{"formula": "atomic H on the (0001) facet of Ru precovered with 1.9 MeCp ligands per square nanometre", "case": "lateral cell area: 1.59 nm²", "xc": "rev-vdW-DF2", "minimum adsorbate–surface H–Ru distance [Å]": 1.90}
{"formula": "pristine α-Al₂O₃(11̄02)", "case": "surface Al atom (bonded to 5 O, and to Cl of the adsorbate; 0.2 Å below the adsorbate-free surface's top heavy atom; one of 2 alike) beside intact adsorbed HfCl4, surface concentration Γ = 0.82 nm⁻²", "xc": "PBEsol ΔSCF on r²SCAN+rVV10 geometries", "remark": "its lab check passed, but had no case like this", "XPS chemical shift of Al 2p3/2 from the substrate component [eV]": 0.04}
{"formula": "zinc blende aluminum monophosphide", "case": "vanadium at the aluminum position", "xc": "HSE06", "d_min(V–P), q = +1 [Å]": 2.34, "V displacement from the ideal lattice site, charge state +1 [Å]": 0.07, "d_min(V–P), q = 0 [Å]": 2.38, "V displacement from the ideal lattice site, charge state 0 [Å]": 0.05, "d_min(V–P), q = -1 [Å]": 2.42, "V displacement from the ideal lattice site, charge state -1 [Å]": 0.08}
{"formula": "hydroxylated hexagonal La₂O₃(0001) (10.0 OH nm⁻²)", "case": "reaction O-Ta(NMe2)4* + H2O → O-Ta(NMe2)3(OH)* + HNMe2 (co-reactant's ligand exchange; following O-H* + Ta(NMe2)5 → O-Ta(NMe2)4* + HNMe2; the grafted Ta is bonded to one O of the surface), lateral cell area of 1.20 nm²", "xc": "ωB97M-V//r²SCAN+rVV10", "remark": "not checked against measurements", "E_ads before reaction (negative = bound) [eV]": -0.78, "reaction energy with both reactants and products at infinite separation [eV]": -0.43, "energy change from the separated reactants to the separated products, at the energetically preferred site found [eV]": -1.19, "energy of the adsorbed products relative to the separated reactants, before desorption [eV]": -0.97, "desorption energy of the gaseous product [eV]": 0.54}